crystal & case & functional & remark & sample-to-sample standard deviation of the sum of the lowest formation energy and the long-range migration barrier, charge state +1 [eV] \\
\hline
interstitial H in amorphous In-Al-Zn oxide (In:Al:Zn = 3:1:2) & Fermi level at the conduction band minimum, against ½H2 & HISS & a learned potential made the glass; the activation energy is too high, to judge by measurements on In-Ga-Zn oxides & 0.07 \\